{"compound": "Ag2Te3", "space_group": "Fdd2", "system": "+1.8% shear strain between [001] and [100]", "method": "optB88-vdW", "near-Fermi-level density of states (DOS, window half-width ≈ 0.2 eV) [states/eV per atom]": 0.066}
{"compound": "Sr2CdGeN", "space_group": "No. 11", "system": "at the lattice parameters of Sr2ZnGeN", "method": "DFT (PBEsol)", "mean nearest-neighbour distance [angstrom]": 2.360, "mean first-shell distance ⟨R⟩ for the Cd site [angstrom]": 2.110}